{"formula": "PdNiGeSi", "sg": "Pm, monoclinic", "case": "biaxially strained by +3% in the (001) plane", "xc": "PBE", "longest distance from Ge to its first shell of neighbours [Å]": 2.939, "strain normal to the (001) plane [%]": -2.929}